crystal, space group, functional, result
Pt10Pd4CoFe, "C2/m, monoclinic", DFT-PBEsol, density 17.47 g/cm³; mean distance to the nearest neighbour 2.653 Å; lattice constant a 6.013 Å; lattice constant b 16.33 Å; lattice constant c 5.400 Å; β of the conventional cell 116.7 °
BaSrTi2O6, Fm-3m, SevenNet-l3i5 (machine-learned potential), volume 12.7 Å³/atom